- the gas-phase dissociation RhCp(CNMe) → Rh(CNMe) + Cp, CNMe: methyl isocyanide: PBE0-D3(BJ)//ωB97X-D3(BJ) (remark: not checked against measurements; a ground state's spin is unsure) bond dissociation energy at 0 K 2.93 eV
- gas-phase dissociation ZrCl3(OPh) → ZrCl3 + OPh: B2GP-PLYP-D3(BJ)//ωB97X-D3(BJ) (remark: not checked against measurements; spin-contaminated) bond dissociation energy at 0 K 4.53 eV
- the gas-phase dissociation FeBr(CO)2 → FeBr(CO) + CO: PBE0-D3(BJ)//ωB97X-D3(BJ) (remark: not checked against measurements; a ground state's spin is unsure) bond dissociation energy at 0 K 0.85 eV
- gas-phase dissociation Si(vinyl) → Si + C2H3: ωB97M-V//ωB97X-D3(BJ) (remark: not checked against measurements) bond dissociation energy at 0 K 3.52 eV
- gas-phase dissociation LaH(OMe)2 → LaH(OMe) + OCH3: r2SCAN-D4//ωB97X-D3(BJ) (remark: not checked against measurements) bond dissociation energy at 0 K 4.52 eV
- the gas-phase dissociation GeH2(AsH3) → GeH2 + AsH3: B2GP-PLYP-D3(BJ)//ωB97X-D3(BJ) (remark: not checked against measurements) bond dissociation energy at 0 K 0.74 eV
- the gas-phase dissociation Ni(CO)(PH3) → Ni(CO) + PH3: PBE0-D3(BJ)//ωB97X-D3(BJ) (remark: not checked against measurements) bond dissociation energy at 0 K 1.56 eV
- gas-phase dissociation Fe(OH)(Me-amd) → Fe(OH) + Me-amd, Me-amd: N,N'-dimethylacetamidinato: ωB97M-V//ωB97X-D3(BJ) (remark: not checked against measurements; a ground state's spin is unsure) bond dissociation energy at 0 K 4.18 eV
- reaction Si3Cl8(g) → SiCl3SiClSiCl3(g) + Cl(g), parent molecule: octachlorotrisilane: PBE0-D3(BJ)//ωB97X-D3(BJ) (remark: not checked against measurements) bond dissociation energy at 0 K 4.38 eV
- gas-phase dissociation Si(nPr)(OMe)3 → Si(nPr)(OMe)2 + OCH3: B2GP-PLYP-D3(BJ)//ωB97X-D3(BJ) (remark: not checked against measurements) bond dissociation energy at 0 K 5.23 eV
- the gas-phase dissociation BH2(NH3) → BH2 + NH3: ωB97M-V//ωB97X-D3(BJ) (remark: not checked against measurements) bond dissociation energy at 0 K 1.30 eV
- reaction C3F6(g) → CF2CFCF2(g) + F(g), parent molecule: hexafluoropropene: B2GP-PLYP-D3(BJ)//ωB97X-D3(BJ) (remark: not checked against measurements) bond dissociation energy at 0 K 5.00 eV
- bond breaking in a free PtBr molecule to give neutral Pt and Br atoms: ωB97M-V//ωB97X-D3(BJ) (remark: not checked against measurements; a ground state's spin is unsure) bond dissociation energy at 0 K 2.89 eV
- the gas-phase dissociation RhMe(CO)4 → Rh(CO)4 + CH3: r2SCAN-D4//ωB97X-D3(BJ) (remark: not checked against measurements) bond dissociation energy at 0 K 1.83 eV
- reaction WH2Cl2(g) → WHCl2(g) + H(g): PBE0-D3(BJ)//ωB97X-D3(BJ) (remark: not checked against measurements) bond dissociation energy at 0 K 2.81 eV
- bond scission in a free Sn(OAc)2 molecule to form Sn(OAc) and OAc: B2GP-PLYP-D3(BJ)//ωB97X-D3(BJ) (remark: not checked against measurements) bond dissociation energy at 0 K 4.18 eV